First-principles data

C12H8Cl2N2O4S [P-1]; r2SCAN+rVV10; E_form: -0.15 eV/atom
Hf₃TaAl₂C₂ [No. 156]; DFT-r2SCAN; E_form: -0.72 eV/atom
K₃LuIr₂O₉ [No. 194]; DFT-r2SCAN; E_form: -1.70 eV/atom
SrMg2Ag4Al [R-3m]; DFT-r2SCAN; E_form: -0.15 eV/atom
MgNi₂Ge [No. 194]; DFT-r2SCAN; E_form: -0.30 eV/atom
CaAu₂Ga₅ [No. 71]; DFT-r2SCAN; E_form: -0.35 eV/atom
LiNpBr₅ [No. 15]; r2SCAN+rVV10; E_form: -1.60 eV/atom
TlPb₂AlF₈ [No. 2]; DFT-r2SCAN; E_form: -2.87 eV/atom
Rb₂IrAgH₆ [No. 164]; DFT-r2SCAN; E_form: -0.34 eV/atom
Ca₄Ag₂ZnIn [No. 166]; DFT-r2SCAN; E_form: -0.33 eV/atom
AcScO₂S [No. 99]; DFT-r2SCAN; E_form: -3.37 eV/atom
Y₂Pt₃CuSn₄ [No. 115]; DFT-r2SCAN; E_form: -0.74 eV/atom
LiScBr4 [P2/m]; r2SCAN+rVV10; E_form: -1.87 eV/atom
Mg₂WN₃ [No. 15]; DFT-r2SCAN; E_form: -0.94 eV/atom
ScCuB₄ [No. 55]; DFT-r2SCAN; E_form: -0.41 eV/atom
Hf₂CuGa₂ [No. 12]; DFT-r2SCAN; E_form: -0.51 eV/atom